{"formula": "As₂GaIn", "case": "Ga recoil, ZB with CuAu ordering, 4 As nearest neighbours, 144-atom cell, 0 K, PKA direction [0.32 -1 -0.62], 23° off the nearest-neighbour bond, straight-line miss distance 1.0 Å at the As atom 2.3 Å ahead", "xc": "r2SCAN molecular dynamics", "remark": "not checked against measurements", "E_d (any lasting lattice damage) [eV]": 23.7, "displacement threshold energy E_d for creating a Frenkel pair of any atom [eV]": 23.7}